Computed values

Crystal, Symmetry, Functional, Bulk modulus [GPa]
MgCo4Ga3, R-3m, PBEsol, 176
Ti₂Pt₂InBi, "I4̄2d, no. 122", PBEsol, 136
Ba2Mg3AlGe4, P-4m2, PBEsol, 50
CuHg₂AlTe₃Se, "Pc, no. 7", PET-OMat-S (machine-learned potential), 42